Computed values

Crystal, Symmetry, Functional, Result
Br6 In1 Pb1 Rb1, "P-31c, trigonal", r2SCAN+rVV10, volume 37.4 Å³/atom
Cd2 F8 Rh1, "C2/m, monoclinic", DFT-r2SCAN, "electrons per atom (filled shells, Cd 4d) 9.9; band centre from the valence band top (filled shells, Cd 4d) -5.93 eV; electrons per atom (filled shells, Rh 4d) 6.6; band centre from the valence band top (filled shells, Rh 4d) -3.25 eV; electrons per atom (filled shells, F 2p) 5.6; band centre from the valence band top (filled shells, F 2p) -3.44 eV"
As2 Ca1 Cd1 Rb2, "P-4m2, tetragonal", r2SCAN+rVV10 shifted to the HSE06 gap, calculated onset above band gap 0.12 eV; onset of direct absorption at 10 per μm 2.41 eV; direct absorption at 589 nm 6.7 per μm; efficiency of an ideal solar cell 0.5 μm thick by direct absorption 29.0 %
Nb4 Ni1 Si1, "I422, tetragonal", DFT-r2SCAN, interband ε2 (3 eV) 20; interband ε2 (5 eV) 12
Br6 In1 Rb1 Zn2, "C2/c, monoclinic", r2SCAN+rVV10, "electrons per atom (filled shells, In 5p) 0.9; electrons per atom (filled shells, Br 4p) 5.6; band centre from the valence band top (filled shells, Br 4p) -2.04 eV"
Li2PbMg3O6, C2/m, DFT-r2SCAN, volume 9.9 Å³/atom
Al3 Pd4 Y1, "R-3m, rhombohedral", DFT-r2SCAN, field gradient Vzz (Y) -2.77 ×10²¹ V/m²; field gradient's asymmetry (Y) 0.00
Rb2CuFe(CN)6, I4/mmm, DFT-r2SCAN, mean Bader charge (Rb) 0.93 e; mean Bader charge (Cu) 1.31 e; mean Bader charge (Fe) 1.04 e; mean Bader charge (C) 0.82 e; mean Bader charge (N) -1.52 e
Bi2SnF8, C2/m, DFT-r2SCAN, volume 14.4 Å³/atom
Ca2Cu3, Cmce, DFT-r2SCAN, shear modulus 23.9 GPa; Young's modulus 63.0 GPa; Poisson ratio 0.32; density 4.54 g/cm³; hydrostatic bulk modulus 56.8 GPa; universal anisotropy index 0.37
B4 Mn1 Mo3, "Pm, monoclinic", DFT-r2SCAN, field gradient Vzz (Mn) -0.87 ×10²¹ V/m²; field gradient's asymmetry (Mn) 0.65; quadrupole coupling size (Mn) 6.93 MHz; highest NQR line (Mn) 1.94 MHz
Al5 Ca1 Pt1 Rh1, "Imm2, orthorhombic", DFT-r2SCAN, formation energy -0.79 eV/atom